DFT results

At the r2SCAN+rVV10 on rescaled r2SCAN geometries level, migration of the C interstitial in Mo [Im-3m] (remark: the same calculation in r2SCAN missed its lab check on diffusivities) shows a migration energy for three-dimensional diffusion excluding zero-point energy of 1.35 eV and an Em for 3D diffusion (incl. r2SCAN ZPE) of 1.32 eV.
According to r2SCAN ΔSCF, an In atom (with a share of the trapped electrons; neighbours O at 2.10, 2.15, 2.21 and 2.53 Å; nearest metal In at 2.83 Å; 4.74 Å from the defect) at interstitial H (charge -1; as a hydroxyl; nearest metals Ga at 2.4 Å, In at 2.6 Å, In at 2.7 Å, In at 3.2 Å and In at 3.2 Å) in amorphous In-Ga-Zn oxide (In:Ga:Zn = 2:2:1) (remark: not checked against measurements; a learned potential made the glass; metals trap two of the electrons, and in HSE06 such forms are almost never as stable as charge +1; includes a lasting rearrangement of the glass; without the cell's charged background, about 0.2 eV higher per unit of positive charge) has an EB(In 3d) − ⟨EB(In 3d, defect-free film)⟩ of -0.53 eV.
According to ωB97M-V/SMD//B3LYP-D4, aqueous-phase scission of the germanium–silicon bond in Ge(SiH3)(OH)2-SiH3 (a molecular model for SiGe) by the HF2⁻ ion (2 added explicit waters, c(etchant) = 1 mol/L, along the associative path) (remark: this method missed its lab check) has a free energy of the pre-reaction complex with respect to the isolated reactants at 25 °C of 16.8 kJ mol⁻¹, a relative Gibbs free energy of TS1 (Ge-F bond forming and 3 H transfers, 25 °C, separated reactants set to zero) of 61.5 kJ mol⁻¹, a G_rel of the intermediate (adduct, 25 °C, separated reactants as reference) of 35.8 kJ mol⁻¹, a Gibbs free energy ΔG at 25 °C of the second transition state, involving cleavage of the Ge–Si bond and 2 hydrogen transfers, referenced to infinitely separated reactants of 132.0 kJ mol⁻¹ and a G_rel of the product complex (25 °C, reference: infinitely separated reactants) of -35.2 kJ mol⁻¹.
According to LAK on r2SCAN geometries, an In atom (neighbours O at 2.09, 2.10, 2.12 and 2.40 Å; nearest metal Ga at 3.17 Å; 2.31 Å from the defect) with the most spin in its sphere at an O vacancy (charge +1; the missing O was bonded to 3 In; nearest metals In at 2.2 Å, In at 2.3 Å, In at 3.0 Å, Zn at 3.2 Å and In at 3.7 Å) in amorphous InGaZnO4 of low density (4.75 g/cm³) (remark: not checked against measurements; a learned potential made the glass; the isotropic part lacks core polarization; this form is never the stable one in HSE06) has an a_iso(¹¹⁵In) of 1844 MHz, a weakest principal hyperfine coupling to the indium-115 nucleus of 1802 MHz, an intermediate-magnitude principal value of the ¹¹⁵In hyperfine tensor of 1808 MHz and a ¹¹⁵In hyperfine coupling tensor principal component (largest in magnitude) of 1922 MHz.